Simulation summary

## NbCo$_{47}$Ga$_{16}$ (space group Fmm2, No. 42)
DFT-r2SCAN results
formation energy: -0.09 eV per atom

## zircon LuVO$_4$
r²SCAN+rVV10 results
formation energy: -3.29 eV per atom

## BeTe (space group F-43m)
r²SCAN+rVV10 results
formation energy: -0.46 eV per atom

## AlCu$_{4}$Er (space group P$\bar{6}$m2)
DFT-r2SCAN results
formation energy: -0.27 eV per atom

## LaIr$_2$Ga$_3$ (space group P6/mmm, No. 191)
DFT-r2SCAN results
formation energy: -0.63 eV per atom

## Ca$_2$ZrTiGe$_2$O$_{10}$ (space group P-1, No. 2)
DFT-HSE06 results
formation energy: -2.78 eV per atom

## ThCu4Al8 (space group I4/mmm)
r²SCAN+rVV10 results
formation energy: -0.30 eV per atom

## AgInTe2 (space group I-42d)
HSEsol results
formation energy: -0.38 eV per atom
observed: formation enthalpy = -123 kJ/mol